Simulation summary

| Formula | Symmetry | Case | Theory | Remark | Work function [eV] |
|---|---|---|---|---|---|
| LaFe$_{2}$PN | #63 | (100)-oriented surface, thickness t = 5.6 Å | r²SCAN | - | 3.64 |
| Ti$_{2}$Te$_{2}$P | #166 | ultrathin sheet, N = 3 layers | rev-vdW-DF2 | - | 5.16 |
| BaAu2GaAl | I-4m2 | (100) surface, 4.5 Å film | HSE06 | - | 3.24 |
| Y$_{3}$PSb$_{2}$ | #139 | (110)-oriented surface, thickness t = 11.9 Å | MS-B86bl | - | 3.88 |
| RuZnO$_{4}$ | #13 | (001)-oriented surface, thickness t = 5.0 Å | LDA | - | 6.05 |
| Ti$_{5}$CuAl$_{4}$ | #123 | (101)-oriented surface, thickness t = 5.5 Å | PBEsol | - | 3.85 |
| V$_{2}$Ni$_{13}$ | #2 | (001)-oriented surface, thickness t = 12.3 Å | HSE06 | - | 4.35 |
| SrPtAs | #187 | (11-20)-oriented surface, thickness t = 6.4 Å | PBEsol | - | 3.69 |
| AgCuAu$_{2}$Sn$_{2}$ | #71 | (100)-oriented surface, thickness t = 7.9 Å | WC | - | 4.34 |
| VMo$_{8}$ | #139 | (110)-oriented surface, thickness t = 13.2 Å | TM | - | 4.62 |
| IrB$_{3}$ | #187 | (11-20)-oriented surface, thickness t = 7.3 Å | PBEsol | - | 5.50 |
| Zr$_{2}$AuAg | #123 | (110)-oriented surface, thickness t = 6.5 Å | r²SCAN+SOC | - | 3.75 |
| WMo$_{2}$O$_{8}$ | #164 | ultrathin sheet, 1-layer-thick film | rev-vdW-DF2 | - | 6.06 |
| LaAg$_{2}$Zn | #166 | (11-20)-oriented surface, thickness t = 4.6 Å | HSE06 | - | 3.55 |
| BaFeSi$_{3}$ | #107 | (100)-oriented surface, thickness t = 8.5 Å | r²SCAN | doubtful | 3.23 |
| TaAu2Cu | P4mm | (110) surface, 6.1 Å film | MS-PBEl | - | 4.54 |
| SmCo2Ge2(101) surface | I4/mmm | thickness t = 7.3 Å | PBEsol | - | 4.30 |
| Sr$_{4}$Cu$_{2}$Al$_{3}$ | #12 | (110)-oriented surface, thickness t = 11.7 Å | r²SCAN | - | 2.44 |
| Hf$_{3}$AuGa$_{3}$ | #12 | (100)-oriented surface, thickness t = 9.6 Å | PBEsol | - | 4.13 |
| V$_{2}$MoSe$_{6}$ | #12 | ultrathin sheet, N = 2 layers | HISS | - | 5.41 |
| pyrite-type FeTe$_{2}$ | - | (001)-oriented surface, thickness t = 15.4 Å | LDA | doubtful | 4.81 |
| CaLaSi$_{2}$ | #63 | (001)-oriented surface, thickness t = 13.1 Å | r²SCAN | - | 3.67 |
| SrAuAg | #62 | (110)-oriented surface, thickness t = 4.0 Å | optB88-vdW | doubtful | 2.67 |
| U$_{2}$SbN$_{2}$ | #139 | (101)-oriented surface, thickness t = 10.9 Å | PBEsol+SOC | - | 2.47 |
| Y$_{5}$SiSe$_{4}$ | #87 | (100)-oriented surface, thickness t = 4.5 Å | HSE06 | - | 2.79 |
| LaRu2B2 | Fddd | (010) surface, 4.5 Å film | HSE03 | - | 3.50 |
| Nb$_{5}$In | #123 | (101)-oriented surface, thickness t = 9.6 Å | HSE06 | - | 3.53 |
| RuBiSb | #14 | (100)-oriented surface, thickness t = 11.4 Å | PBEsol | - | 4.38 |
| Pt$_{3}$In | #139 | (100)-oriented surface, thickness t = 6.1 Å | MS-B86bl | - | 4.97 |
| LiNbOsSn | F-43m | (110) surface, 8.9 Å film | r²SCAN | - | 3.92 |
| WPt$_{3}$ | #194 | (10-10)-oriented surface, thickness t = 9.5 Å | SCAN+rVV10 | - | 5.58 |
| Ac2Cu2O5 | C2/m | (001) surface, 9.8 Å film | HISS | - | 2.20 |